First-principles data

[ωB97M-V//ωB97X-D3(BJ)] gas-phase dissociation Ti(MeCp)Cl3⁻ → TiCl3 + MeCp⁻ (remark: not checked against measurements): dissociation energy at 0 K = 3.73 eV
[ωB97M-V//ωB97X-D3(BJ)] dissociation of Se(SiH3)2⁺ into Se(SiH3)⁺ and SiH3 in the gas phase (remark: not checked against measurements): dissociation energy at 0 K = 3.59 eV
[ωB97M-V//ωB97X-D3(BJ)] the gas-phase dissociation Si2H5⁻ → SiH3SiH⁻ + H (remark: not checked against measurements): dissociation energy at 0 K = 3.27 eV
[ωB97M-V//ωB97X-D3(BJ)] gas-phase reaction HfCl3(NH3)⁻ → HfCl2(NH3) + Cl⁻ (remark: not checked against measurements; spin-contaminated): dissociation energy at 0 K = 2.67 eV
[ωB97M-V//ωB97X-D3(BJ)] the gas-phase dissociation WOCl4(AsH3)⁺ (in loosely held pieces) → WCl4(AsH3)⁺ + O (remark: not checked against measurements; DFT may falsely share the charge between the ion's pieces): dissociation energy at 0 K = 4.18 eV
[ωB97M-V//ωB97X-D3(BJ)] the gas-phase dissociation SiHFBrI⁺ → SiHFI + Br⁺ (remark: not checked against measurements): dissociation energy at 0 K = 5.82 eV
[ωB97M-V//ωB97X-D3(BJ)] breakup of the free negative ion GaH2F⁻ into GaH2⁻ and F fragments (remark: not checked against measurements): dissociation energy at 0 K = 4.92 eV
[ωB97M-V//ωB97X-D3(BJ)] the gas-phase dissociation NbCl3⁺ → NbCl2 + Cl⁺ (remark: not checked against measurements): dissociation energy at 0 K = 9.20 eV
[ωB97M-V//ωB97X-D3(BJ)] gas-phase dissociation RhCp(CO)(N2)⁺ → RhCp(CO)⁺ + N2 (remark: not checked against measurements): dissociation energy at 0 K = 0.81 eV
[ωB97M-V//ωB97X-D3(BJ)] dissociation of CHF2CF2CH2F⁺ into CHF2CF2⁺ and CH2F in the gas phase, parent molecule: 1,1,2,2,3-pentafluoropropane (remark: not checked against measurements): dissociation energy at 0 K = 1.63 eV
[ωB97M-V//ωB97X-D3(BJ)] gas-phase reaction CF3SF5⁻ → SF5CF2 + F⁻, parent molecule: trifluoromethylsulfur pentafluoride (remark: not checked against measurements): dissociation energy at 0 K = 3.39 eV
[ωB97M-V//ωB97X-D3(BJ)] Zr(NH2)3 + NH2⁺ product channel in the gas-phase dissociation of Zr(NH2)4⁺ (remark: not checked against measurements): dissociation energy at 0 K = 7.23 eV
[ωB97M-V//ωB97X-D3(BJ)] the gas-phase dissociation ZrF(NH2)⁺ → ZrF + NH2⁺ (remark: not checked against measurements; a ground state's spin is unsure): dissociation energy at 0 K = 8.89 eV
[ωB97M-V//ωB97X-D3(BJ)] gas-phase reaction MoCl3(NH2)⁻ → MoCl2(NH2) + Cl⁻ (remark: not checked against measurements): dissociation energy at 0 K = 2.23 eV
[ωB97M-V//ωB97X-D3(BJ)] breakup of the free negative ion GaH2F⁻ into GaHF⁻ and H fragments (remark: not checked against measurements): dissociation energy at 0 K = 2.03 eV
[ωB97M-V//ωB97X-D3(BJ)] gas-phase reaction SiFI⁻ → SiI + F⁻ (remark: not checked against measurements): dissociation energy at 0 K = 3.96 eV
[ωB97M-V//ωB97X-D3(BJ)] gas-phase dissociation FeCp(OH)⁻ → Fe(OH) + Cp⁻ (remark: not checked against measurements; a ground state's spin is unsure): dissociation energy at 0 K = 2.62 eV
[ωB97M-V//ωB97X-D3(BJ)] the gas-phase dissociation InMe2(NEt2)⁻ → InMe(NEt2)⁻ + CH3 (remark: not checked against measurements): dissociation energy at 0 K = 1.46 eV
[ωB97M-V//ωB97X-D3(BJ)] unimolecular decomposition of the free Ru(O)H cation to H + RuO⁺ (remark: not checked against measurements; a ground state's spin is unsure): dissociation energy at 0 K = 2.10 eV
[ωB97M-V//ωB97X-D3(BJ)] breakup of the free negative ion MgHCl⁻ into MgCl⁻ and H fragments (remark: not checked against measurements): dissociation energy at 0 K = 1.83 eV
[ωB97M-V//ωB97X-D3(BJ)] the gas-phase dissociation InH2I⁻ → InH2 + I⁻ (remark: not checked against measurements): dissociation energy at 0 K = 1.27 eV
[ωB97M-V//ωB97X-D3(BJ)] dissociation of gaseous RhCl(NH2)⁺ into Rh(NH2) and Cl⁺ (remark: not checked against measurements): dissociation energy at 0 K = 7.56 eV
[ωB97M-V//ωB97X-D3(BJ)] unimolecular decomposition of the free RuOF3 cation to O + RuF3⁺ (remark: not checked against measurements; a ground state's spin is unsure): dissociation energy at 0 K = 3.29 eV
[ωB97M-V//ωB97X-D3(BJ)] the gas-phase dissociation AuMe2⁺ → AuMe⁺ + CH3 (remark: not checked against measurements): dissociation energy at 0 K = 2.89 eV
[ωB97M-V//ωB97X-D3(BJ)] the gas-phase dissociation InMe(dmp)⁻ → InMe⁻ + dmp, dmp: 3-dimethylaminopropyl (remark: not checked against measurements): dissociation energy at 0 K = 2.30 eV
[ωB97M-V//ωB97X-D3(BJ)] I atom loss from the rearranged gas-phase FeI2(CO)3⁺ ion to give FeI(CO)3⁺ (remark: not checked against measurements; a ground state's spin is unsure; spin-contaminated; lacks the spin-orbit correction): dissociation energy at 0 K = 0.78 eV
[ωB97M-V//ωB97X-D3(BJ)] gas-phase dissociation Sb(SiMe3)2⁻ → Sb(SiMe3)⁻ + SiMe3 (remark: not checked against measurements): dissociation energy at 0 K = 2.83 eV
[ωB97M-V//ωB97X-D3(BJ)] gas-phase dissociation SiH2(OEt)⁺ → SiH2⁺ + OEt (remark: not checked against measurements; a structure keeps a stray imaginary mode): dissociation energy at 0 K = 5.81 eV
[ωB97M-V//ωB97X-D3(BJ)] SiF2 + NCO⁺ product channel in the gas-phase dissociation of SiF2(NCO)⁺ (remark: not checked against measurements): dissociation energy at 0 K = 6.30 eV
[ωB97M-V//ωB97X-D3(BJ)] breakup of the free negative ion NbOBr2⁻ into NbBr2⁻ and O fragments (remark: not checked against measurements; a ground state's spin is unsure): dissociation energy at 0 K = 7.92 eV
[ωB97M-V//ωB97X-D3(BJ)] breakup of the free negative ion CrCl3⁻ into CrCl2⁻ and Cl fragments (remark: not checked against measurements): dissociation energy at 0 K = 4.14 eV
[ωB97M-V//ωB97X-D3(BJ)] breakup of the free negative ion SnCl2⁻ into SnCl⁻ and Cl fragments (remark: not checked against measurements): dissociation energy at 0 K = 4.21 eV